Crystal & Space group & System & Method & Remark & Result \\
\hline
clean Ru(0001) surface & - & band of the Ru-C stretch of C bonded to O and Ru (one mode per cell) at the reacting site before the step W(CO)5* → W(CO)4* + CO* (earlier: W(CO)6 dissociates at its bond to CO), 1.0 nm² cell & r2SCAN+rVV10 & such values missed their lab check in r2SCAN+rVV10 & harmonic wavenumber 489 cm-1 \\
monoclinic HfO2 & P21/c & Si on Hf's site next to a vacancy of Hf, charge -3, C1 symmetry, local vibrational mode: the highest of 3, mainly a stretch of O-Si & HSE06 at r2SCAN's lattice & its lab check passed, but had no case like this & harmonic wavenumber 1103 cm-1 \\
wurtzite ZnO & P63mc & Cu on Zn's site next to Si on Zn's site, charge +1, C1 symmetry, local vibrational mode: the highest of 6, mainly a stretch of O-Si & HSE06 at r2SCAN's lattice & its lab check passed, but had no case like this & harmonic wavenumber 923 cm-1 \\
bare Mo(110) & - & gain peak (mostly the symmetric C-H stretch of CH3 bonded to Al) in the infrared difference spectrum (after less before, reacting groups only, field normal to the surface, 20 cm-1 line width) of the step AlHMe2 → AlMe2* + H*, 1.1 nm² cell & r2SCAN+rVV10 & such values missed their lab check in r2SCAN+rVV10; the product may have lower forms & harmonic wavenumber 2998 cm-1 \\
bare Rh(111) & - & band of the in-plane vibration of H bonded to three Rh (the lower in wavenumber of 2 such; one mode per cell) at the reacting site before the step F* + H* → HF (earlier: HF dissociates at a bond to H), 1.0 nm² cell & PBEsol & such values missed their lab check in r2SCAN+rVV10 & harmonic wavenumber 780 cm-1 \\
(101) surface of α-cristobalite SiO2 with 4.9 Q³ silanols/nm² & - & band of the Si-O stretch of OH bonded to Si (mixed with the bend of OH bonded to Si; motion of the slab's own bonds; the lower in wavenumber of 2 such; 2 modes per cell) at the reacting site before the step O-SiMe3* + SiH(NMe2)3 → O-SiH(NMe2)2* + SiMe3(NMe2) (earlier: SiMe3(NMe2) binds at O-H and loses NMe2 as HNMe2), 1.6 nm² cell & PBEsol & such values missed their lab check in r2SCAN+rVV10 & harmonic wavenumber (intensity-weighted mean) 884 cm-1 \\
OH-terminated amorphous InGaZnO4 (6.9 OH nm⁻²) & - & band of the bend of OH bonded to Ga and In (mixed with the bend of OH bonded to two Zn; the 3rd highest in wavenumber of 3 such; one mode per cell) at the reacting site before the step O-H* + O-AlMe2* → (O)2AlMe* + CH4 (earlier: AlMe3 monomer binds at O-H and loses Me as CH4), 1.2 nm² cell & PBEsol & such values missed their lab check in r2SCAN+rVV10; one small patch, and a learned potential made the glass & harmonic wavenumber 738 cm-1 \\
H-terminated Si(110) (apart from the reaction site) & - & band of the antisymmetric Si-Cl stretch of Cl bonded to Si (2 modes per cell) at the reacting site after the step SiCl4(g) → SiCl3* + Cl* (at two bonded surface atoms (bare Si and bare Si)), 1.3 nm² cell & r2SCAN+rVV10 & the product may have lower forms & harmonic wavenumber (intensity-weighted mean) 564 cm-1; harmonic wavenumber with D in place of H 564 cm-1 \\
zinc-blende AlAs & F-43m & O_{As}, charge +1, C3v symmetry, local vibrational mode: the 5th highest of 5, 2-fold degenerate, in a phonon gap & r2SCAN & its lab check passed, but had no case like this; the structure may be metastable in r2SCAN & harmonic wavenumber 245 cm-1; harmonic wavenumber (¹⁸O in place of ¹⁶O at the defect's O) 243 cm-1 \\
β-Si3N4(0001) with NH2 and NH coverages of 6.0 and 6.0 nm⁻² & - & gain peak (mostly the symmetric N-H stretch of weakly hydrogen-bonded NH2 bonded to Si) in the infrared difference spectrum (after less before, reacting groups only, field normal to the surface, 20 cm-1 line width) of the step N-H* + SiPh(OMe)3 → N-SiPh(OMe)2* + MeOH, 1.5 nm² cell & r2SCAN+rVV10 & such values missed their lab check in r2SCAN+rVV10; the product may have lower forms & harmonic wavenumber 3476 cm-1 \\
diamond (C) & - & H_{i}-Ge_{C}, charge +1, C1 symmetry, local vibrational mode: the 2nd highest of 2 & PBEsol at r2SCAN's lattice & - & harmonic wavenumber (96-site cell, one k-point) 1835 cm-1 \\
AlN(10-10), with one OH on each top Al and one H on each top N & - & band of the torsion of OH bonded to Al (one mode per cell) at the reacting site after the step O-H* + SiMe3(NMe2) → O-SiMe3* + HNMe2, 0.9 nm² cell & rev-vdW-DF2 & the product may have lower forms; less sure, as it couples to atoms that were held & harmonic wavenumber 589 cm-1 \\
alpha-Ge & - & Si_{Ge}-Si_{Ge}, at the measured lattice, charge 0, D3d symmetry, local vibrational mode: the 2nd highest of 3, shared by the defect's Si and Si, 2-fold degenerate & RPBE & - & harmonic wavenumber (64-site cell, one k-point) 381 cm-1 \\
zinc-blende GaP & F-43m & P_{i}, charge -1, C2 symmetry, further mode above the host's phonon bands: the 2nd highest of 2, largest on a P with 4 Ga as neighbours & r2SCAN & - & harmonic wavenumber 414 cm-1 \\
Si0.5Ge0.5(100), with OH on each dimer's Si and H on its Ge, on alternate sides of the row & - & loss peak (mostly the O-H stretch of OH bonded to Si) in the infrared difference spectrum (after less before, reacting groups only, field normal to the surface, 20 cm-1 line width) of the step O-H* + HfCl4 → O-HfCl3* + HCl, 1.2 nm² cell & r2SCAN+rVV10 & one random arrangement of the alloy; the product may have lower forms & harmonic wavenumber 3802 cm-1 \\
pristine (0001) facet of alpha-Al2O3 & - & band of the antisymmetric Si-C stretch of CH3 bonded to Si (mixed with the rock of CH3 bonded to Si; the lower in wavenumber of 2 such; one mode per cell) at the reacting site after the step SiMe2(NMe2)2 → SiMe2(NMe2)* + NMe2*, 1.4 nm² cell & rev-vdW-DF2 & such values missed their lab check in r2SCAN+rVV10; other bonds also changed, which the equation doesn't show; the product may have lower forms & harmonic wavenumber 681 cm-1 \\
hexagonal GaN & - & Mn_{Ga}-Mg_{Ga}, charge -1, Cs symmetry, local vibrational mode: the highest of 4, mainly a stretch of N-Mg, in a phonon gap & HSE06 at r2SCAN's lattice & its lab check passed, but had no case like this & harmonic wavenumber 497 cm-1 \\